Q: What does PBEsol give for Ni₅In (Cmmm, orthorhombic) (spin-polarized, FM)?
A: The volume is 11.8 Å³ per atom.

Task: estimate the HSE06 result for Bi2O2S (Pnnm) (+0.5% biaxial strain in the (100) plane).
Answer: volume 18.0 Å³ per atom